rev-vdW-DF2//r²SCAN+rVV10 gives GaMe3 adsorbed on GaN(10-10), with one OH on each top Ga and one H on each top N (coverage 1.01 per nm², intact) (remark: not checked against measurements) an adsorbate binding energy Eb (more negative = stronger binding) of -0.80 eV. LAK on r²SCAN geometries predicts that an O atom (bonded to 4 In; 3.02 Å from the defect) at an O vacancy (charge 0; the missing O was bonded to 3 In and 1 Ga; nearest metals In at 2.0 Å, In at 2.1 Å, In at 2.1 Å, Ga at 2.3 Å and Ga at 4.0 Å) in amorphous InGaO_x (In/Ga = 2/1) (remark: such values missed their lab check; a learned potential made the glass; it may ionize in a larger cell) has a ¹⁷O NMR quadrupolar coupling parameter C_Q of -1.39 MHz. r²SCAN+rVV10 predicts that the Rh_4 cluster on α-cristobalite SiO2(101) (4.9 NH2/nm²) (remark: the surface is metastable, as it has a lower form; this method missed its lab check; reactions weren't searched for, so a lower one may exist) has a relative energy of the surface-bond-cleaving geometry versus the lowest-lying intact geometry of -0.64 eV. r²SCAN+rVV10 gives a bilayer of SnSSe (Se-Sn-S from the bottom) on ZrSe2 in AbC AbC stacking (sites lettered from the bottom, anions in capitals, strained to a common lattice) (remark: not checked against measurements) an interlayer distance between facing atomic planes of 3.111 angstrom, a ΔV (top vacuum − bottom vacuum) of -284.8 mV, an in-plane rigid-layer mode frequency of 16.3 1/cm, a rigid-layer breathing mode frequency of 30.4 1/cm and a transferred electron density Δn (bottom layer → top layer) of 0.22 ×10¹² cm⁻². LAK on r²SCAN geometries predicts that a Zn atom (neighbours O at 1.90, 1.93, 1.98 and 2.43 Å; nearest metal Zn at 2.82 Å; 3.81 Å from the defect) at an O vacancy (charge +2; the missing O was bonded to 2 Ga and 1 Zn; nearest metals Ga at 1.4 Å, Zn at 2.2 Å, Ga at 2.5 Å, Zn at 2.7 Å and Zn at 2.8 Å) in amorphous In-Ga-Zn oxide (In:Ga:Zn = 2:1:3) (remark: such values missed their lab check; a learned potential made the glass; includes a lasting rearrangement of the glass) has a ⁶⁷Zn quadrupole coupling C_Q (eQV_zz/h) of 34.1 MHz and an EFG tensor asymmetry of 0.69. DFT (r2SCAN) gives the Σ3 (111)[1-10] symmetric tilt CSL boundary in CsCl-type RuAl with Ru substituted by Mo (solute on the Ru site 2.6 Å away from the interface plane, boundary area of 0.62 nm² per solute atom) (remark: not checked against measurements) an E_seg relative to a substitutional site in bulk RuAl (negative if bound) of -0.63 eV. PBEsol on r²SCAN+rVV10 geometries predicts that the Pt(111)/w-Al0.67Sc0.33N(0001)/Pt(111) capacitor in short circuit (8 cation planes thick, ordered alloy with zigzag chains of the rarer cation, fcc Pt strained to fit the film, abrupt single-domain model, with Mo in place of the metal of the electrode's first plane at its top interface, at the top electrode) (remark: the same calculation in r2SCAN+rVV10 missed its lab check; an electrode reconstructed; includes any change in the interface's bonding) has a change in electron Schottky barrier height on polarization reversal (P away from minus toward the electrode) of -0.63 eV. optB86b-vdW on r²SCAN geometries predicts that interstitial Li in Ni3Si (Pm-3m) (remark: not checked against measurements) has a dissolution energy of Li, referenced to bulk Li of 3.31 eV. PBEsol on HSE06 geometries predicts that the (Si_Hf + Mg_Hf) complex in o-HfO2 (Pca21, No. 29) (charge -3, spin 1/2, about C1 symmetry, nucleus: O with 3 Hf at 2.04 to 2.14 Å, 2.82 Å from the atom with the most spin) (remark: the electron may be partly the host's own) has a Fermi contact hyperfine coupling a_iso of ¹⁷O of -21.3 MHz, a ¹⁷O anisotropic HFCC A_aniso (A∥ = A_iso + 2A_aniso) of -2.96 MHz, an eQV_zz/h at the ¹⁷O nucleus of 1.43 MHz and a spin density integrated over the atom's Voronoi cell of 0.039 electrons. PBE0-D3(BJ) on r²SCAN+rVV10 geometries predicts that the reaction Hf-O + CH3OH → Hf-OCH3 + H-O of one molecule with one Hf-O bond in a-HfSiO4 (bond selected as typical, Hf–O distance 2.02 Å, first shell of 6 O for the attacked Hf and 3 Hf for the leaving O, Hf–O–Hf angles involving the bond 113°, 147°) (remark: not checked against measurements; a learned potential made the glass; other bonds change too; the search is unsure in glasses with a metal) has an encounter complex energy relative to the infinitely separated molecule and glass of 0.20 eV. RPBE gives an ordered alloy with Cd substituting for 1 of 16 Mo atoms in Mo (Im-3m, No. 229) (Mo15Cd cell in Pm-3m, no net charge, uniaxial-stress tension in [100], other stress components zero) a true stress at 1% elongation of 2.78 GPa, a true stress at 2.5% elongation of 6.65 GPa, a true stress at 5% elongation of 12.2 GPa, a true stress at 7.5% elongation of 16.6 GPa, a true stress at 10% elongation of 19.5 GPa and a true stress at 11.7% elongation of 19.9 GPa. G0W0@ωB97X-D3(BJ)//ωB97X-D3(BJ) gives gaseous Hf(CF3)(NMe2)3 (name: tris(dimethylamido)(trifluoromethyl)hafnium) (remark: not checked against measurements) a binding energy of occupied level 7 counted down from the HOMO, degenerate levels counted once of 13.8 eV, a binding energy of occupied level 8 counted down from the HOMO, degenerate levels counted once of 14.1 eV, a binding energy of occupied level 9 counted down from the HOMO, degenerate levels counted once of 14.2 eV, a binding energy of occupied level 10 counted down from the HOMO, degenerate levels counted once of 15.3 eV, a binding energy of occupied level 11 counted down from the HOMO, degenerate levels counted once of 15.4 eV and a binding energy of occupied level 12 counted down from the HOMO, degenerate levels counted once of 15.6 eV.